{"compound": "β-Ga2O3", "space_group": "C2/m", "system": "Zr on Ga's site next to a vacancy of Ga, on the Ga site with 4 O neighbours at a mean 1.84 Å and the Ga site with 6 O neighbours at a mean 2.00 Å, net spin 1 μB at charge -1 and 0 μB at charge -2, in a metastable form at charge -1 and -2", "method": "DD-r2SCAN", "remark": "one charge is never the lowest (negative U); such values missed their lab check", "emission FWHM at 0 K for electron capture in charge state -1 [eV]": 0.59}
{"compound": "tetragonal SrTiO3", "system": "Rh on the Ti site (Rh_{Ti}), total magnetization (μB): 2 for q = +1, 1 for q = 0", "method": "DD-r2SCAN", "remark": "depends on the cell's size; may include a distortion of the host itself; such values missed their lab check", "emission FWHM at 0 K for electron capture in charge state +1 [eV]": 0.54}
{"compound": "beta-Si3N4", "system": "Al-Si pair (Al_{Si}–Si_{N}), at the N site with 3 Si neighbors (average distance 1.73 Å), spin moment 1 μB in the +3 charge state and 0 μB in the +2 charge state, with the +2 charge state in a metastable structure", "method": "r²SCAN", "remark": "one charge is never the lowest (negative U); such values missed their lab check", "emission FWHM at 0 K for electron capture in charge state +3 [eV]": 0.61}
{"compound": "sinoite (Si2N2O)", "system": "Cu on the Si site (Cu_{Si}), total magnetization (μB): 1 for q = -2, 0 for q = -3", "method": "DD-r2SCAN", "remark": "such values missed their lab check", "emission linewidth at 0 K for hole capture by the -3 charge state [eV]": 0.56}
{"compound": "4H-SiC", "system": "C-F pair (C_{Si}–F_{i}), at a hexagonal (h) Si lattice site, total spin moment 0 μB in the +1 charge state and 1 μB in the 0 charge state", "method": "HISS", "remark": "one charge is never the lowest (negative U); such values missed their lab check", "emission FWHM at 0 K for electron capture in charge state +1 [eV]": 0.57, "emission linewidth at 0 K for hole capture by the 0 charge state [eV]": 0.48}
{"compound": "zinc-blende GaAs", "space_group": "F-43m", "system": "Be on Ga's site next to a vacancy of Ga, net spin 2 μB at charge -2 and 1 μB at charge -3", "method": "HISS", "remark": "the pair isn't bound at some charges; such values missed their lab check", "emission FWHM at 0 K for electron capture in charge state -2 [eV]": 0.17, "emission linewidth at 0 K for hole capture by the -3 charge state [eV]": 0.09}
{"compound": "alpha-Al2O3", "space_group": "R-3c", "system": "interstitial Ta, net spin 2 μB at charge +1 and 1 μB at charge 0", "method": "HISS", "remark": "such values missed their lab check", "emission linewidth at 0 K for hole capture by the 0 charge state [eV]": 0.62}
{"compound": "monoclinic HfO2", "space_group": "P21/c", "system": "Nb on Hf's site next to Si on Hf's site, net spin 0 μB at charge +1 and 1 μB at charge 0", "method": "r²SCAN", "remark": "the host also self-traps holes; such values missed their lab check", "emission linewidth at 0 K for hole capture by the 0 charge state [eV]": 0.53}
{"compound": "cubic In2O3", "system": "Mo-vacancy pair (Mo_{In}–V_{In}), In sites with 6 O ligands, mean bond length 2.18 Å, and 6 O ligands, mean bond length 2.19 Å, net spin moment 1 μB when the charge is +1 and 0 μB when it is 0", "method": "DD-r2SCAN", "remark": "one charge is never the lowest (negative U); such values missed their lab check", "emission FWHM at 0 K for electron capture in charge state +1 [eV]": 0.50}
{"compound": "wurtzite GaN", "space_group": "P6_3mc, No. 186", "system": "Si-H pair (Si_{Ga}–H_{i}), total magnetization (μB): 1 for q = +1, 0 for q = 0", "method": "DD-r2SCAN", "remark": "one charge is never the lowest (negative U); the pair isn't bound at some charges; such values missed their lab check", "emission FWHM at 0 K for electron capture in charge state +1 [eV]": 0.59}
{"compound": "wurtzite BeO", "space_group": "P63mc", "system": "vacancy of O, net spin 0 μB at charge +2 and 1 μB at charge +1", "method": "DD-r2SCAN", "remark": "such values missed their lab check", "emission FWHM at 0 K for electron capture in charge state +2 [eV]": 0.91, "emission linewidth at 0 K for hole capture by the +1 charge state [eV]": 0.98}
{"compound": "zinc-blende InP", "system": "Ti on the In site (Ti_{In}), total magnetization (μB): 0 for q = +1, 1 for q = 0", "method": "HISS", "remark": "such values missed their lab check", "emission FWHM at 0 K for electron capture in charge state +1 [eV]": 0.20}
{"compound": "HfZrO4", "space_group": "Pc, No. 7", "system": "Ta-H pair (Ta_{Hf}–H_{i}), total spin moment of 1 μB in the -1 charge state and 0 μB in the -2 charge state, with a metastable structure in the -2 charge state", "method": "HISS", "remark": "a lower electronic state was found; the host also self-traps holes; such values missed their lab check", "emission linewidth at 0 K for hole capture by the -2 charge state [eV]": 0.49}
{"compound": "zinc-blende SiGe", "space_group": "F-43m, No. 216", "system": "B-vacancy pair (B_{Si}–V_{Si}), ordered compound, not a random alloy, M_tot(q = -1) = 2 μB, M_tot(q = -2) = 1 μB", "method": "HSE06", "remark": "the spin is unsure; the pair isn't bound at some charges; such values missed their lab check", "emission FWHM at 0 K for electron capture in charge state -1 [eV]": 0.05, "emission linewidth at 0 K for hole capture by the -2 charge state [eV]": 0.11}
{"compound": "w-AlN", "system": "Mg-vacancy pair (Mg_{Al}–V_{Al}), total magnetization (μB): 3 for q = -1, 2 for q = -2", "method": "HSE06", "remark": "the spin is unsure; the pair isn't bound at some charges; such values missed their lab check", "emission FWHM at 0 K for electron capture in charge state -1 [eV]": 0.49, "emission linewidth at 0 K for hole capture by the -2 charge state [eV]": 0.50}
{"compound": "tetragonal rutile SnO2", "system": "Mn on the Sn site (Mn_{Sn}), total magnetization (μB): 3 for q = 0, 4 for q = -1", "method": "HSE06", "remark": "such values missed their lab check", "emission linewidth at 0 K for hole capture by the -1 charge state [eV]": 0.55}